Simulation summary

At the r²SCAN+rVV10 level, the reaction Hf* + 4 F* + 2 NH3(g) → Hf vacancy + HfF4(NH3)2(g) at a top Hf atom (originally bonded to 6 F) on amorphous form of HfOF2 (1.39 nm² cell) (remark: not checked against measurements; one site of one small amorphous model) shows a ΔE_overall per atom removed of 0.91 eV.
According to r²SCAN+rVV10//rev-vdW-DF2, NH2 on CH2CHCH2-precovered Ir(111) (2.9 CH2CHCH2/nm²) (1.03 nm² cell) (remark: the same calculation in rev-vdW-DF2 missed its lab check on clean surfaces) has a ΔEf [NH3(g)/H2(g) reference] of -0.35 eV and a weakening of adsorption relative to the clean surface (positive if weaker) of 0.26 eV.
At the DD-r²SCAN level, Rh substituting for Mg (RhMg) in MgO (net spin 1 μB at charge 0 and 2 μB at charge -1) (remark: such values missed their lab check) shows a vertical emission energy for radiative capture of an electron by the defect in charge state 0 of 1.57 eV, a vertical photoionization energy for electron emission from charge state -1 of 4.94 eV, a photon energy of vertical emission on hole capture at charge -1, if radiative of 3.68 eV and a vertical optical ionization energy, hole to the valence band, initial charge state 0 of 7.05 eV.
At the HSE06 on r²SCAN geometries level, an O atom (bonded to 2 Ga and 1 Zn; 3.08 Å from the defect) at interstitial H (charge -1; as H on metal; nearest metals Ga at 1.6 Å, Ga at 2.3 Å, Ga at 2.8 Å, Ga at 2.9 Å and Zn at 3.0 Å) in amorphous Ga-Zn-O with Ga:Zn = 5:1 (remark: such values missed their lab check; a learned potential made the glass; usually not the lowest form at this charge) shows a NQCC C_Q for ¹⁷O of 6.56 MHz.
At the LAK on r²SCAN geometries level, an O atom (bonded to 3 Ga at 1.84 to 1.89 Å) (the highest in coupling of 4 such) in amorphous-phase Ga2O3 (defect-free, quenched sample 5) (remark: such values missed their lab check; a learned potential made the glass) shows a NQCC C_Q for ¹⁷O of 5.63 MHz.
At the HSE06 level, an O atom (bonded to 2 Ga at 1.78 to 1.95 Å and 1 Al at 1.94 Å; 3.9 Å from the defect's centre; 0.8 Å into the amorphous InGaZnO4 from the interface) at an O vacancy with added 2 H (charge +2; 1.7 Å into the amorphous InGaZnO4 from the interface) in a stack of amorphous Al2O3 on amorphous InGaZnO4 (remark: one small model of the interface) shows a ground-state intrinsic atomic orbital (IAO) charge on the oxygen atom of -0.81 e.
At the r²SCAN with semicore states level, a Zn atom (bonded to 4 O at 1.93 to 2.04 Å) in amorphous In-Zn-O with In:Zn = 1:3 (defect-free, quenched sample 7) (remark: such values missed their lab check; a learned potential made the glass) shows a ⁶⁷Zn quadrupole coupling constant (C_Q) of 17.0 MHz.
At the rev-vdW-DF2//r²SCAN+rVV10 level, the reaction AlCH3(g) + NH2* → NH(AlH(CH3))* (insertion in a surface bond) at a surface Al atom on otherwise H-terminated AlN(0001) (H on three top atoms in four, a neighbouring Al bears H, 1.00 nm² cell) (remark: not checked against measurements; a lower path may exist; the path was followed in a higher electronic state; the surface has already gained unpaired spins; the surface rearranged as it relaxed) shows a barrier height referenced to the adsorbed state of 0.59 eV.
According to r2SCAN, a vacant O site with H and F introduced, near the interface of amorphous HfO2 on amorphous InGaZnO4 (0.0 Å into the amorphous HfO2 from interface 1) (remark: one site in one model; one charge is only metastable; the same calculation in HSE06 missed its lab check) has a +2/0 CTL referenced to the VBM of amorphous InGaZnO4 of 3.15 eV.
According to r2SCAN, an O atom (bonded to 1 Ga and 3 Zn; 3.18 Å from the defect) at an O vacancy (charge +2; the missing O was bonded to 3 In and 1 Zn; nearest metals In at 2.3 Å, In at 2.3 Å, In at 2.4 Å, Zn at 2.8 Å and Zn at 3.3 Å) in In-Ga-Zn oxide (amorphous, 2:1:3 metal atomic ratio) (remark: not checked against measurements; a learned potential made the glass; without the cell's charged background, about 0.2 eV higher per unit of positive charge; with the core hole its sign may differ) has an initial-state ΔBE(O 1s) vs. the O mean in the defect-free film of 0.23 eV and an O 1s binding energy shift in the initial-state approximation, relative to the same atom without the defect of -0.13 eV.
According to r2SCAN, an In atom (neighbours O at 2.10, 2.15, 2.18, 2.18, 2.21 and 2.42 Å; nearest metal Ga at 2.98 Å; 3.75 Å from the defect) at an O vacancy holding one H (charge 0; as H on metal; the missing O was bonded to 3 Ga; nearest metals Ga at 2.1 Å, Ga at 2.3 Å, Ga at 2.5 Å, Ga at 3.2 Å and In at 3.4 Å) in amorphous In-Ga oxide (In:Ga = 1:5) (remark: a learned potential made the glass; this form is never the stable one in HSE06) has an atomic s spin population ρs in the PAW sphere of 0.002 electrons, a p-projected spin density integrated over the atomic PAW sphere of 0.000 electrons and a d-projected spin population within the atomic PAW sphere of 0.000 electrons.
According to RPBE//rev-vdW-DF2, the reaction Ru(CH2CHCH2)2(cod)* → Ru(CH2CHCH2)2* + cod* on Ru(0001) precovered with 7.5 O per nm² (1.59 nm² cell, cod: 1,5-cyclooctadiene) (remark: the reactant is unbound in this method, so this means little) has an ETS − EIS, with the adsorbed reactant as initial state of 1.90 eV.
At the r2SCAN level, GeTe (R3m, #160) (polar rhombohedral structure, in tension along [10-1-1], other stresses relaxed) shows a dilatation at 7.5% applied strain in tension of 6.1 %, a dilatation at 8.8% applied strain in tension of 7.0 %, a dilatation at 10% applied strain in tension of 8.0 % and a dilatation at 12.5% applied strain in tension of 9.8 %.
At the PBEsol level, CaO (Fm-3m, #225) (in shear on (111) along [11-2], other stresses relaxed) (remark: not checked against measurements; in r2SCAN an instability sets in before the peak) shows a γ_eng at τ_peak of 42 %.
At the r2SCAN level, interstitial C (C_{i}) in cubic diamond (C) (net spin 0 μB at charge 0 and 1 μB at charge -1) (remark: the spin is unsure; may be a broken-symmetry spin state; such energies were too low in their lab check) shows a vertical emission energy for radiative capture of an electron by the defect in charge state 0 of 0.61 eV, a vertical photoionization energy for electron emission from charge state -1 of 0.72 eV, a photon energy of vertical emission on hole capture at charge -1, if radiative of 3.63 eV and a vertical optical ionization energy, hole to the valence band, initial charge state 0 of 3.75 eV.
At the r²SCAN+rVV10 level, the reaction GeCl3* + H* → GeCl2* + HCl(g) (elimination from an adsorbed fragment; the group's Cl leaves with the other site's H) at two bonded surface atoms (Si-GeCl3 and Si-H) on otherwise passivated Si(110):H surface (1.25 nm² cell) (remark: not checked against measurements) shows a reaction energy to the separated products of 2.19 eV, a surface reaction energy before desorption of the gaseous product of 2.04 eV and a ΔE for desorption of the volatile product of 0.15 eV.
According to r2SCAN, MoSi2 (P6222, #180) (C40 structure, in tension along [10-10], other stresses relaxed) (remark: treated as a metal, though r2SCAN gives it a small gap) has a min. phonon freq. (12.5% tensile strain, small-supercell q-points, excl. Γ acoustic modes, imaginary if < 0) of 2.65 THz.
According to optB88-vdW on rev-vdW-DF2 geometries, an ordered monolayer of the alcohol C18H38O (R-OH → RO* + ½ H2, R = octadecyl) on clean cobalt (0001) surface (remark: this kind of calculation missed its lab check) has a surface density that minimises the energy per adsorbed molecule (3.81, 4.76 and 5.44 compared) of 4.76 molecules/nm².
At the r2SCAN level, tin interstitial in amorphous LaAlO3 (charge +3, mean over cells' lowest sites) (remark: a learned potential made the glass) shows a net Bader charge of Sn of 1.89 e and a N↑ − N↓ of 1 μB.
According to r²SCAN + T-matrix and Boltzmann transport, Au substituting for C (AuC) in 3C-SiC (charge +1, no free-carrier scattering, 1e20 defects/cm³) (remark: this method missed its lab check on dopants that give free carriers; rough, as its electronic state depends on the k-points) has a phonon thermal conductivity at 300 K with the defect's mass mismatch but unchanged force constants of 164 W/mK.
According to binary-encounter-Bethe (BEB) theory on Hartree-Fock orbitals with an ωB97M-V threshold, gaseous PtHMe(cod) (name: (1,5-cyclooctadiene)hydrido(methyl)platinum) (remark: not checked against measurements) has an electron-impact ionization rate constant (Maxwellian EEDF, Te = 2 eV) of 9.2e-16 m³/s, an electron-impact ionization rate constant (Maxwellian EEDF, Te = 3 eV) of 6.4e-15 m³/s, an electron-impact ionization rate constant (Maxwellian EEDF, Te = 5 eV) of 3.9e-14 m³/s and an electron-impact ionization rate constant (Maxwellian EEDF, Te = 10 eV) of 2e-13 m³/s.
According to PBEsol on r²SCAN+rVV10 geometries, a vacuum-separated ZrO2 (112) slab containing 8 cation planes and constructed from the tetragonal structure (space group P42/nmc) (indexed on a 3.6 × 3.6 × 5.2 Å cell, with 4 H2O taken up on each face per 37 Å² cell) (remark: the same calculation in r2SCAN+rVV10 missed its lab check; the bare film is only metastable; it may have no barrier to the lower form; only metastable) has an E_ads per H2O on the clean slab (negative if exothermic) of -1.275 eV.
At the DD-PBE0 on HSE06 geometries level, Ti on Hf's site next to a vacancy of O in HfO2 (Pca21) (charge +1, spin 1/2, on the O site with 4 Hf at a mean 2.18 Å, about C1 symmetry, nucleus: Ti with 6 O at 1.91 to 2.30 Å, part of the defect and with the most spin) (remark: the electron may be partly the host's own) shows a Voronoi spin population of the atom of 0.858 electrons.
According to r²SCAN+rVV10, an isolated cobalt atom adsorbed on pristine monoclinic WO3(001) (unreacted with the surface) (remark: this method missed its lab check; may include a change of the surface itself; an atom lies within the surface) has a −E_ads, relative to the free atom (positive for stable adsorption) of 4.23 eV.